Simulation summary

OH-terminated m-HfO2(-111) (terminal OH: 2.3 nm⁻², bridging OH: 2.3 nm⁻²), C atom (bonded to 3 H and O; C-O 1.39 Å) of intact adsorbed Ti(OMe)4, coverage = 0.76/nm2
functional: r2SCAN+rVV10
remark: a bond of the surface opens
bond length d(C-H): 1.09 Å
height above the topmost non-hydrogen atom of the adsorbate-free surface: 3.8 Å

Si(100)-(2×1), with one OH and one H on each dimer, and every OH on the same side of the row, C atom (in a molecule with no bond to the surface; bonded to H and 2 C; one of 5 alike) of intact adsorbed benzaldehyde, coverage 0.85 per nm²
functional: r2SCAN+rVV10
remark: the surface is metastable, as it has a lower form; at best metastable, as a reacted form is lower
bond length d(C-H): 1.08 Å
shortest C-C bond distance: 1.39 Å
maximum C–C bond length: 1.40 Å
height above the topmost non-hydrogen atom of the adsorbate-free surface: 2.5 Å